First-principles data

| Compound | Space group | Case | Method | Result |
|---|---|---|---|---|
| CuAgCa2As2 | P-6m2, hexagonal | - | r²SCAN | energy of formation -0.88 eV per atom |
| HfGaAlMgO6 | R3, rhombohedral | - | GGA-PBEsol | volume 10.1 Å³ per atom |
| GaBN2 | P-4m2 | - | MACE-MPA-0 (machine-learned potential) | energy of formation -0.56 eV per atom |
| Sc5Sb4S | I4/mmm, tetragonal | - | GGA-PBEsol | bulk modulus 75 GPa |
| InNi4Au | P-6m2, hexagonal | - | LDA | density of states within about 0.2 eV of the Fermi level 1.016 states/eV per atom |
| NaAlSe2 | I-42d | +0.8% uniaxial strain along [110] | SCAN+rVV10 | mean electron mass 0.24 electron masses |
| Al2Pt2LaMg | P-3m1, trigonal | - | HSE06 | volume 19.7 Å³ per atom |
| Pt10AlTiP2 | I4/mmm, tetragonal | - | N12-SX | theoretical band gap 0.00 eV |
| ordered Mg0.25Zn0.75Se0.25S0.25Te0.5 | Cm, monoclinic | - | GGA-PBEsol | theoretical band gap 1.29 eV |
| GaIn5P4Sb2 | Pmm2, orthorhombic | - | PET-MAD-S 1.6 (machine-learned potential) | volume 27.5 Å³ per atom |
| NiRh2Ru7 | P3m1, trigonal | ε_biax = -4.5% in the (0001) plane | HISS | volume 12.1 Å³ per atom |
| IrHfSr2O6 | C2/m, monoclinic | - | r²SCAN | lattice constant a 9.819 Å; lattice constant b 5.661 Å; lattice constant c 5.719 Å; density 8.237 g/cm³; mean distance to the nearest neighbour 2.115 Å; β of the conventional cell 125.5 ° |
| Ir4Mg2SrSi4 | I-42m, tetragonal | -3% [100] uniaxial strain | PET-MAD-S 1.6 (machine-learned potential) | volume 17.6 Å³ per atom |
| Ru3HfC | Pm-3m, cubic | - | BLYP | density of states within about 0.2 eV of the Fermi level 0.303 states/eV per atom |
| YAlCl6 | C2 | - | HSE06+D3 | volume 27.1 Å³ per atom |
| GaTi5 | Cmmm, orthorhombic | - | HSE06 | energy of formation -0.18 eV per atom |